First-principles data

| Crystal | Space group | Functional | Result |
|---|---|---|---|
| tetragonal NaPt2Ga2 | P4/mbm | r²SCAN | interband ε2 (0.5 eV) 41; interband ε2 (0.75 eV) 40; interband ε2 (1 eV) 24; interband ε2 (1.25 eV) 15; interband ε2 (1.5 eV) 16; interband ε2 (2 eV) 9.4 |
| orthorhombic ZrOsP | Pnma | r²SCAN | interband ε2 (0.5 eV) 21; interband ε2 (0.75 eV) 21; interband ε2 (1 eV) 10; interband ε2 (1.25 eV) 14; interband ε2 (1.5 eV) 23; interband ε2 (2 eV) 23 |
| orthorhombic BaPdSb3 | Cmcm | r2SCAN+rVV10 | interband ε2 (3 eV) 12; interband ε2 (5 eV) 7.1 |
| monoclinic Ba5Rh2Zn5 | C2/m | r²SCAN | interband ε2 (0.5 eV) 52; interband ε2 (0.75 eV) 36; interband ε2 (1 eV) 28; interband ε2 (1.25 eV) 21; interband ε2 (1.5 eV) 18; interband ε2 (2 eV) 13 |
| hexagonal LuCo3B2 | P6/mmm | r²SCAN | interband ε2 (0.5 eV) 45; interband ε2 (0.75 eV) 41; interband ε2 (1 eV) 35; interband ε2 (1.25 eV) 27; interband ε2 (1.5 eV) 28; interband ε2 (2 eV) 19 |
| Mg3Pt2Hg | P4/mmm | r²SCAN | interband ε2 (3 eV) 7.1; interband ε2 (5 eV) 3.9 |
| trigonal HfRh2P2 | P-3m1 | r²SCAN | interband ε2 (0.5 eV) 56; interband ε2 (0.75 eV) 29; interband ε2 (1 eV) 22; interband ε2 (1.25 eV) 18; interband ε2 (1.5 eV) 21; interband ε2 (2 eV) 13 |
| SrPtGe3 | I4mm | r²SCAN | interband ε2 (0.5 eV) 61; interband ε2 (0.75 eV) 34; interband ε2 (1 eV) 33; interband ε2 (1.25 eV) 28; interband ε2 (1.5 eV) 17; interband ε2 (2 eV) 15 |
| In2Ga9Al | P4/mmm | r²SCAN | interband ε2 (0.5 eV) 259; interband ε2 (0.75 eV) 150; interband ε2 (1 eV) 88; interband ε2 (1.25 eV) 62; interband ε2 (1.5 eV) 42; interband ε2 (2 eV) 23 |
| monoclinic La2Ga3Si2 | C2/m | r²SCAN | interband ε2 (3 eV) 16; interband ε2 (5 eV) 8.3 |
| orthorhombic BaMg4Ag | Pmma | r²SCAN | interband ε2 (3 eV) 6.1; interband ε2 (5 eV) 1.6 |
| Mg12RhCu6 | Im-3 | r²SCAN | interband ε2 (3 eV) 6.0; interband ε2 (5 eV) 2.8 |